Calculated properties

With ωB97X-D3(BJ), we obtain for gaseous Pt(NH2)(acac) (name: (acetylacetonato)(amido)platinum) a Hirshfeld charge of the platinum atom of 0.25 e, a sum of Hirshfeld atomic charges in the amido ligand of -0.09 e and a Hirshfeld charge on the acac ligand of -0.16 e.